According to HSE06 on r²SCAN geometries, a Ga atom (bonded to 4 O; 3.61 Å from the defect) at an O vacancy (charge 0; the missing O was bonded to 1 In and 2 Ga; nearest metals Ga at 1.3 Å, Ga at 1.8 Å, In at 2.4 Å, Ga at 3.3 Å and Ga at 3.6 Å) in amorphous ternary oxide containing indium and gallium in a mole ratio of 1 to 5 (remark: such values missed their lab check; a learned potential made the glass) has a C_Q (e²qQ/h) of ⁷¹Ga of 23.3 MHz.
According to HSE06 on r²SCAN geometries, a Ga atom (bonded to 5 O at 1.89 to 1.97 Å) in amorphous In-Ga-Zn oxide (In:Ga:Zn = 1:4:1) (defect-free, quenched sample 7) (remark: such values missed their lab check; a learned potential made the glass) has a C_Q (e²qQ/h) of ⁷¹Ga of -21.4 MHz.
At the HSE06 on r²SCAN geometries level, a Ga atom (bonded to 5 O; 3.94 Å from the defect) at an O vacancy holding two H (charge +2; as one H on metal and a hydroxyl; the missing O was bonded to 2 Ga and 2 Zn; nearest metals Ga at 1.7 Å, Ga at 2.3 Å, Zn at 2.4 Å, Zn at 2.5 Å and Ga at 3.5 Å) in amorphous Ga-Zn oxide (Ga:Zn = 2:1) (remark: such values missed their lab check; a learned potential made the glass) shows a C_Q (e²qQ/h) of ⁷¹Ga of -20.3 MHz.
At the r²SCAN level, a Ga atom (bonded to 4 O at 1.82 to 1.89 Å) in amorphous phase of In-Ga-Zn-O with 2:1:3 cation stoichiometry (non-defective cell, melt-quench realization 6) (remark: such values missed their lab check; a learned potential made the glass) shows a C_Q (e²qQ/h) of ⁷¹Ga of 14.5 MHz and an EFG asymmetry parameter η of 0.35.
According to r²SCAN, a Ga atom (bonded to 4 O; 3.43 Å from the defect) at an O vacancy holding one H (charge -1; as H on metal; the missing O was bonded to 2 In and 2 Zn; nearest metals In at 1.7 Å, Zn at 1.9 Å, In at 2.1 Å, Zn at 2.4 Å and Ga at 3.4 Å) in a-InGaZnO4 cooled at a rate of 3 × 10¹² K/s (remark: such values missed their lab check; a learned potential made the glass; it may ionize in a larger cell; metals trap two of the electrons, and in HSE06 such forms are almost never as stable as charge +1) has a C_Q (e²qQ/h) of ⁷¹Ga of -17.7 MHz and an EFG asymmetry parameter η of 0.37.
At the HSE06 on r²SCAN geometries level, a Ga atom (neighbours O at 1.85, 1.87, 2.15 and 2.16 Å; H at 1.58 Å; nearest metal In at 3.29 Å; 1.58 Å from the defect) at an O vacancy holding two H (charge +2; as one H on metal and a hydroxyl; the missing O was bonded to 2 In and 2 Ga; nearest metals Ga at 1.9 Å, Ga at 2.4 Å, In at 2.5 Å, In at 3.0 Å and In at 3.4 Å) in amorphous phase of In-Ga-Zn-O with 2:3:1 cation stoichiometry (remark: such values missed their lab check; a learned potential made the glass; the sign means little, as η is near 1) shows a C_Q (e²qQ/h) of ⁷¹Ga of 28.6 MHz and an EFG asymmetry parameter η of 0.98.
According to r²SCAN, a Ga atom (bonded to 4 O; 3.88 Å from the defect) at an O vacancy (charge +2; the missing O was bonded to 3 Ga; nearest metals Ga at 2.0 Å, Ga at 2.1 Å, Ga at 2.7 Å, Ga at 2.7 Å and Zn at 3.2 Å) in amorphous ternary oxide containing gallium and zinc in a mole ratio of 5 to 1 (remark: such values missed their lab check; a learned potential made the glass) has a C_Q (e²qQ/h) of ⁷¹Ga of 17.4 MHz and an EFG asymmetry parameter η of 0.58.
According to HSE06 on r²SCAN geometries, a Ga atom (bonded to 4 O at 1.85 to 1.91 Å) in amorphous In-Ga-Zn oxide (In:Ga:Zn = 1:1:2) (defect-free, quenched sample 7) (remark: such values missed their lab check; a learned potential made the glass) has a C_Q (e²qQ/h) of ⁷¹Ga of 11.7 MHz.